Simulation summary

With rev-vdW-DF2, we obtain for CH₂C/Rh(100) a net Bader charge on the adsorbate of -0.39 e, a work function change on adsorption (one adsorbate per 1.16 nm²) of -0.23 eV and a highest harmonic wavenumber of the adsorbate of 3045 cm-1.

Calculations on SiH₃Cl on the Si-terminated PtSi(011) surface (axes b < a < c) with a precoverage of 6.3 Cl per nm² (1.58 nm² surface supercell) with rev-vdW-DF2 yield a net Bader charge on the adsorbate of -0.01 e, a work function change on adsorption of 0.12 eV and a highest harmonic wavenumber of the adsorbate of 2196 cm-1.

Calculations on adsorbed CH₃ on the Al-terminated (001) surface of θ-CuAl₂ with a 1-dimethylamino-2-propoxide (dmap) precoverage of 3.3 per nm² (1.83 nm² cell, dmap: 1-dimethylamino-2-propoxide) with rev-vdW-DF2 yield a net Bader charge on the adsorbate of -0.75 e, a work function change on adsorption of 0.37 eV and a highest harmonic wavenumber of the adsorbate of 3035 cm-1.

Calculations on AlH(CH₃)₂* on Al/Rh-terminated RhAl(110) with Rh* preadsorbed at 15.8 nm⁻² (1.01 nm² surface supercell) with rev-vdW-DF2 (remark: a bond is so stretched that an adsorbate may be little more than its pieces; a pose with a barely broken bond is lower; an adsorbed state may be short-lived; it may split as it lands) yield a net Bader charge on the adsorbate of 0.93 e, a work function change on adsorption of -0.53 eV and a highest harmonic wavenumber of the adsorbate of 3021 cm-1.

Calculations on COOH adsorbed on the Ir(111) surface with 1.2 preadsorbed EtCp ligands per nm² (1.61 nm² surface supercell) with rev-vdW-DF2 yield a net Bader charge on the adsorbate of -0.33 e, a work function change on adsorption of 0.05 eV and a highest harmonic wavenumber of the adsorbate of 3534 cm-1.

Calculations on atomic H adsorbed on Al-terminated RuAl(100) precovered with 1.9 PF3 per nm² (1.07 nm² cell) with rev-vdW-DF2 yield a net Bader charge on the adsorbate of -0.38 e, a work function change on adsorption of -0.02 eV and a highest harmonic wavenumber of the adsorbate of 1776 cm-1.

With rev-vdW-DF2, we obtain for Ni(CH₂CHCH₂)₂ adsorbed at 7.6 H nm⁻² precoverage on the Ni-terminated δ-Ni₂Si(100) surface (axes b<a<c) (1.05 nm² surface supercell) a net Bader charge on the adsorbate of -0.14 e, a work function change on adsorption of -0.90 eV and a highest harmonic wavenumber of the adsorbate of 3114 cm-1.

With r2SCAN+rVV10, we obtain for methanol vapor adsorbed on unpassivated Nb(110) (undissociated, 0.81 molecules/nm²) (remark: at best metastable, as a reacted form is lower in r2SCAN+rVV10) a net Bader charge on the adsorbate of -0.09 e and a work function change on adsorption of -0.72 eV.

Calculations on CH₄ adsorbed on Si-terminated tetragonal MoSi₂(112) precovered with 6.5 CH₃ per nm² (1.24 nm² surface supercell) with rev-vdW-DF2 (remark: the surface itself rearranges; the layer has a lower arrangement that the search missed; may include a further rebuilding of the surface) yield a net Bader charge on the adsorbate of -0.01 e, a work function change on adsorption of -0.04 eV and a highest harmonic wavenumber of the adsorbate of 3055 cm-1.

Calculations on H₂O(ads) on CH₂CHCHCH₂-precovered Mo(110) with a CH₂CHCHCH₂ areal density of 1.8 × 10^14 cm⁻² (1.12 nm² surface supercell) with rev-vdW-DF2 (remark: the layer has a lower arrangement that the search missed) yield a net Bader charge on the adsorbate of -0.06 e, a work function change on adsorption of -0.23 eV and a highest harmonic wavenumber of the adsorbate of 3535 cm-1.